First-principles data

With r²SCAN, we obtain for the Pt-Tl compound Pt3Tl (Pm-3m, #221) a ΔHf of -0.05 eV atom⁻¹.